First-principles data

Formula; Symmetry; Theory; Specific heat c_v at 298 K [J/(g K)]
CaInAlS4; Cmcm, #63; r²SCAN; 0.500
beta-NiB4O7; -; r²SCAN+U; 0.689
In7AlSb8; F-43m; r²SCAN+rVV10; 0.212
breyite (CaSiO3); P-1, #2; r²SCAN; 0.728
CuMgP2O7; P-1, #2; r²SCAN; 0.676
Cs2HgSe2; Pbam, #55; r²SCAN+rVV10; 0.196
Zn2NiSeO6; C2/c, #15; r²SCAN+U; 0.507
thiospinel MnSc2S4; -; r²SCAN; 0.576
PrAsO4; I41/a, #88; r²SCAN; 0.395
AlVW2O8; P2/c, #13; r²SCAN+U; 0.374
Cd4ZnSe5; R3m, #160; r²SCAN+rVV10; 0.264
BiRuSe; P21/c, #14; r²SCAN; 0.181